compound & case & method & mixing enthalpy ΔH_mix with respect to Sn4S5Se3 and Sn4S5Te3 in the same 2D structure [meV/atom] \\
\hline
Sn4S5Te2Se & sheet & PET-OMat-S (machine-learned potential) & 7.329 \\
Sn4S5TeSe2 & sheet & PET-OMat-S (machine-learned potential) & -0.108 \\